fluorinated w-ZnO(10-10), 11.9 F nm⁻², surface Zn atom (bonded to O and F, and to C of the adsorbate; 0.1 Å below the adsorbate-free surface's top heavy atom) beside reacted InMe3 (split into C2H6In (on F and O) and CH3 (on Zn)), adsorbate coverage of 0.75 per nm² by r2SCAN+rVV10 (remark: the surface is metastable, as it has a lower form; other products may be lower) → d_Zn-O 1.92 angstrom, d_Zn-F 1.96 angstrom, Zn–C bond length to the adsorbate 1.92 angstrom